Computed values

## CsRb2MnO4 (I-42m, tetragonal), at 1.5 gigapascals
PBEsol results
volume per atom: 20 Å³ per atom

## TaVSi6C8 (Pm, monoclinic), +3% strain applied along the [100] axis
MACE-MPA-0 (machine-learned potential) results
volume per atom: 11 Å³ per atom